Simulation summary

According to GGA-PBEsol, Ge at the Si position (Ge_{Si}) in orthorhombic CuYSi (Pmmm) (site fraction 1/8) has a density of states within about 0.4 eV of the Fermi level of 0.482 states/eV per atom.

At the TM level, tetragonal YLa6S8 (I4/mmm) shows a density of states within about 0.4 eV of the Fermi level of 0.453 states/eV per atom.

At the HSE level, Pb at the Sn position (Pb_{Sn}) in tetragonal SnIn2Au4Sb (I4/mmm) (site fraction 1/4) shows a density of states within about 0.4 eV of the Fermi level of 0.352 states/eV per atom.

At the HSE level, rhombohedral In4Pt3 (R-3m) shows a density of states within about 0.4 eV of the Fermi level of 0.340 states/eV per atom.

According to vdW-DF-cx, orthorhombic ordered MnCl0.5I2.5 (Amm2) has a density of states within about 0.4 eV of the Fermi level of 0.662 states/eV per atom, a spin polarisation near the Fermi level of 77.97 % and a largest spin moment on one atom of 3.950 μB.

According to r²SCAN, trigonal Ga2Cu2ScMg (P-3m1) has a density of states within about 0.4 eV of the Fermi level of 0.400 states/eV per atom.

According to r²SCAN, monoclinic Ni3PdTi2ZrP4 (Pm) has a density of states within about 0.4 eV of the Fermi level of 0.400 states/eV per atom and an energy of mixing from Zr3PdNi3P4 and Ti3PdNi3P4 in the Pm structure of 16.49 meV/atom.

At the HISS level, the neutral Ni vacancy (V_{Ni}) (site 1 of 4) in rhombohedral InNi8Sc3 (R3m) (periodic cell with 36 atoms) shows a density of states within about 0.4 eV of the Fermi level of 0.472 states/eV per atom.